Simulation summary

r2SCAN gives NdRh2Ge2 (I4/mmm) a formation energy of -0.97 eV per atom.